r2SCAN with HSE06 band edges + a hydrogenic model with r2SCAN's band mass run on CuAu-ordered AlGaAs2, substitutional Se impurity at the As site (SeAs), an ordered alloy, in the growth that favours it most, with chemical potentials relative to the elements of -1.45 eV for Se and -0.9 eV for As (remark: not checked against measurements) finished: energy of formation for net charge 0 with the electron chemical potential at the VBM = 1.25 eV
r2SCAN with HSE06 band edges run on monoclinic WO3 in P21/c, No. 14, substitutional As impurity at the W site (AsW), in the growth that favours it most, with chemical potentials relative to the elements of -1.51 eV for As and -5.96 eV for W (remark: not checked against measurements) finished: energy of formation for net charge +2 with the electron chemical potential at the VBM = 0.36 eV, energy of formation for net charge 0 with the electron chemical potential at the VBM = 2.76 eV, energy of formation for net charge -1 with the electron chemical potential at the VBM = 3.80 eV, energy of formation for net charge -3 with the electron chemical potential at the VBM = 10.15 eV, defect formation energy E^f for a mid-gap Fermi level = 2.25 eV